Computed values

Within DFT (r2SCAN), tetragonal ScTaAu8 intermetallic (space group No. 83) is found to have a volume of 17.5 A^3/atom. cubic IrSb2 (iridium antimonide) (space group No. 225) was studied in DFT (r2SCAN), where its mass density equals 10.76 g/cc, its mean nearest-neighbor separation equals 2.795 angstrom, its lattice constant a equals 6.456 angstrom and its average Sb-site bond length (4 nearest neighbors) equals 2.795 angstrom. When IrSb2 (P21/c) is measured, the density is 10.98 g/cm³ (300 K). Within OFR2, Ir2RhAl3 (space group Cmmm) is found to have a volume of 13.3 A^3/atom. orthorhombic La3Y3Hg3Mg2Al (space group No. 44) was studied in DFT (PBEsol), where its calculated band gap E_g equals 0.00 eV. Within rev-vdW-DF2, monoclinic HfSnS2Se2 (space group No. 6) is found to have a K_0 of 32 GPa. orthorhombic YPt2Zn3 intermetallic (space group No. 44) was studied in DFT (LDA), where its density of states within about 0.2 eV of the Fermi energy equals 0.365 states/eV per atom. Within DFT (PBEsol), trigonal Ba3HfTi2O9 (barium hafnium titanium oxide) (space group No. 164) is found to have a VRH shear modulus G of 111.1 GPa, a Hill-averaged Young's modulus of 275.2 GPa, an elastic stiffness c11 of 324.6 GPa, an elastic stiffness c12 of 102.1 GPa and an elastic stiffness c13 of 100.6 GPa. Within DFT (LDA), trigonal GaGeSb (space group No. 164) is found to have a volume of 26.0 A^3/atom. Within WC, orthorhombic ScNiC2 (scandium nickel carbide) (space group No. 38) is found to have a density of states within about 0.2 eV of the Fermi energy of 0.360 states/eV per atom and a mean magnitude of the group velocity on the Fermi surface of 3.039 10⁵ m/s. Within hybrid DFT (HSE06), PbCdSe2 (space group P-4m2) is found to have a mass density of 5.811 g/cc, a mean nearest-neighbor separation of 2.782 angstrom, a lattice constant a of 4.509 angstrom, a lattice parameter c of 13.42 angstrom and an average Pb-site bond length (4 nearest neighbors) of 2.948 angstrom. tetragonal MgNi2AuN (magnesium nickel gold nitride) (space group No. 123) was studied in LDA (VWN), where its density of states within about 0.2 eV of the Fermi energy equals 0.732 states/eV per atom. Within rev-vdW-DF2, monoclinic InSe is found to have a volume of 26.9 A^3/atom. GaAl2As3 (space group P31m) was studied in DFT (PBEsol), where its elastic stiffness c13 equals 34.18 GPa, its elastic stiffness c33 equals 149.5 GPa, its elastic stiffness c44 equals 32.02 GPa, its Voigt-Reuss-Hill Poisson ratio ν_VRH equals 0.267, its hardness (Vickers, empirical estimate) equals 5.953 GPa and its isotropic aggregate V_P equals 5.409 km s⁻¹. Within hybrid DFT (HSE06), rhombohedral Al7PAs6 (space group No. 160) is found to have a calculated minimum vertical band gap of 2.850 eV. trigonal Sc3Zn2Ge (scandium zinc germanide) (space group No. 164) was studied in hybrid DFT (HSE06), where its ΔE_f equals -0.55 eV/atom. Within MACE-MPA-0 (machine-learned potential), tetragonal LaNiRuSn2 intermetallic (space group No. 119) is found to have a volume of 21.9 A^3/atom.